DFT results

short-circuited bottom SrRuO3(001) (SrO-terminated) / tetragonal P4mm BaTiO3(001) / top Au(001) capacitor, 17 cation planes thick, ending in TiO2, cubic perovskite SrRuO3 and fcc Au strained to fit the film, abrupt single-domain model, polarized away from the top interface, at the interface that the polarization points toward / r²SCAN+rVV10 (remark: not checked against measurements) / 2D density of Ti(film)···O(electrode) close contacts: 6.4 per nm² / shortest Ti(film)–O(electrode) distance: 1.81 Å / average Ti–O contact length (Ti in the film, O in the electrode): 1.81 Å / 2D density of O(film)···Sr(electrode) close contacts: 25.4 per nm² / shortest O(film)–Sr(electrode) distance: 2.84 Å / average O–Sr contact length (O in the film, Sr in the electrode): 2.84 Å